Within AM05, the (11-20) surface of Al3P2As (P3m1) (3.9 Å film) is found to have an ionization energy of 5.71 eV.

Within PBEsol, monoclinic Sn2Ge3Se2Te3(010) (#8) (thickness t = 8.3 Å) is found to have an ionization energy of 4.56 eV.

A free-standing 2D crystal of monoclinic Sn4Se5S3 (#8) (2 monolayers) was studied in PBE+D3(BJ) (remark: doubtful), where its ionization energy equals 6.00 eV.

Within PBE0@PBE, a (110) film of CsCl (about 8 Å thick, with Rb for the outermost Cs) is found to have an ionization energy of 7.02 eV.

A free-standing 2D crystal of rhombohedral BiSbSeTe2 (#160) (1 layer thick) was studied in PBE+D3(BJ) (remark: doubtful), where its ionization energy equals 5.08 eV.

Within revTPSS, a free-standing 2D crystal of Zr4S4TeSe3 is found to have an ionization energy of 5.65 eV.

Within PBE, a free-standing 2D crystal of CdI2-type MgBr2 (1 layer thick) is found to have an ionization energy of 7.32 eV.

rhombohedral InAlAsBi(11-20) (#160) (thickness t = 20.1 Å) was studied in PBE, where its ionization energy equals 4.50 eV.

Within PBE, rhombohedral Ga2Al3As3Sb2(11-20) (#160) (thickness t = 4.2 Å) is found to have an ionization energy of 5.24 eV.

wolframite-type MnMoO4(001) (thickness t = 7.5 Å) was studied in PBE (remark: not the ground state), where its ionization energy equals 5.46 eV.

orthorhombic K4NaCl5(010) (#71) (thickness t = 12.3 Å) was studied in PBEsol, where its ionization energy equals 6.23 eV.

orthorhombic Al2CO(010) (#46) (thickness t = 7.8 Å) was studied in r2SCAN, where its ionization energy equals 4.31 eV.

monoclinic ZrTiO4(010) (#11) (thickness t = 7.2 Å) was studied in PBEsol, where its ionization energy equals 7.14 eV.

Within HSE06@PBE, a sheet of W3S4Se2 (Cm) (2 layers) (remark: doubtful) is found to have an ionization energy of 5.79 eV.

Within rSCAN, a free-standing 2D crystal of hexagonal BN (#187) (1 layer thick) is found to have an ionization energy of 6.09 eV.

Within PBE, tetragonal ZrO2(100) (thickness t = 5.4 Å) is found to have an ionization energy of 4.68 eV.

MgSiO3 ilmenite(10-11) (thickness t = 15.6 Å) was studied in PBE+D3(BJ), where its ionization energy equals 5.49 eV.

3C-AlN(110) (thickness t = 4.6 Å) was studied in WC, where its ionization energy equals 5.21 eV. Measurements on AlN (P63mc) find an ionisation energy of 9.5 eV (air-exposed epitaxial film, unchanged after sputter and anneal, synchrotron ARUPS).

hexagonal WO3(11-20) (#191) (thickness t = 8.6 Å) was studied in PBEsol, where its ionization energy equals 6.87 eV.

Within LAK, hexagonal CsInO2(11-20) (#194) (thickness t = 3.4 Å) is found to have an ionization energy of 4.57 eV.

Within LDA, orthorhombic SiGe(001) (#51) (H-passivated thin film, t = 16.6 Å) is found to have an ionization energy of 4.70 eV.

A free-standing 2D crystal of monoclinic Ti2AsPCl2 (#6) (1 layer thick) was studied in PBE+D3(BJ) (remark: doubtful), where its ionization energy equals 5.15 eV.

Within r2SCAN+D3(BJ), a free-standing 2D crystal of monoclinic SnGeS2Se2 (#10) (1 layer thick) is found to have an ionization energy of 6.08 eV.

trigonal Pb3S2Se(10-10) (#164) (thickness t = 7.3 Å) was studied in TPSS, where its ionization energy equals 5.07 eV.

A free-standing 2D crystal of trigonal InGaS2 (#156) (2 monolayers) was studied in LDA, where its ionization energy equals 6.28 eV.

Within vdW-DF, Te_Se in a sheet of In3AlGa2S3Se3 (1 out of 9) (remark: doubtful) is found to have an ionization energy of 5.34 eV.

A sheet of BiSbSTe2 (R3m) (1 layer) was studied in PBEsol+D3(BJ) (remark: doubtful), where its ionization energy equals 5.13 eV.

trigonal GaAlNAs(11-20) (#156) (thickness t = 3.6 Å) was studied in PBE, where its ionization energy equals 5.32 eV.

rock-salt SnTe(001) (#225) (thickness t = 18.9 Å) was studied in HSEsol (remark: doubtful: the step to a band edge, which was taken from another method's bands, may not hold here), where its ionization energy equals 4.22 eV.

A free-standing 2D crystal of Ge2TeSe was studied in r2SCAN, where its ionization energy equals 4.41 eV.

Within PBEsol, a sheet of GeP (C2/m) (1 layer) is found to have an ionization energy of 5.60 eV.

tetragonal CuPN2(110) (#122) (thickness t = 6.2 Å) was studied in PBE+D4, where its ionization energy equals 5.58 eV.